First-principles data

Formula & System & Theory & Remark & Result \\
\hline
GaCl on α-cristobalite SiO$_{2}$(101) with 4.9 single silanols per nm² & undissociated, 0.61 molecules/nm² & r2SCAN+rVV10 & - & Bader net charge on the adsorbed molecule or its fragments 0.03 e; vacuum level shift ΔE$_{vac}$ due to adsorption 0.29 eV \\
TiN(001)/amorphous HfO$_{2}$/TiN(001) with an excess of 5.2 O atoms nm⁻² & O atom (bonded to 1 H at 0.97 Å, 1 Ti at 2.20 Å and 2 Hf at 2.33 to 2.35 Å; bonded to the added H; 2.1 Å into the amorphous HfO2 from the electrode's outer plane) at H on O's site (2.6 Å into the amorphous HfO2 from the electrode's outer plane) in a stack & LAK ΔSCF on r2SCAN geometries & atoms' shifts narrowly missed their lab check; one small model of the interface; the stack has a lower, rebuilt form; atoms move off their sites & O 1s binding energy shift with respect to the same atom without the defect 2.36 eV \\